Simulation summary

crystal	case	functional	remark	result
SiO$_{2}$(101) (α-cristobalite, 4.9 single silanols/nm²)	band of the antisymmetric Mo-Cl stretch of Cl bonded to Mo (the higher in wavenumber of 2 such; one mode per cell) at the reacting site before the step O-MoCl4* + H2O + H2O → O-MoCl3(OH)* + HCl + H2O (earlier: MoCl5 binds at O-H and loses Cl as HCl), computational cell 1.6 nm² in area	r²SCAN+rVV10	such values missed their lab check in r2SCAN+rVV10	harmonic normal-mode frequency 434 cm^-1
otherwise H-terminated Si(110)	band of the antisymmetric deformation of SiH3 bonded to Ge (2 modes per cell) at the reacting site before the step SiH3* → SiH* + H2(g) (at two bonded surface atoms (Ge-SiH3 and Ge-H)), computational cell 1.3 nm² in area	rev-vdW-DF2	-	intensity-weighted band center in the harmonic approximation 906 cm^-1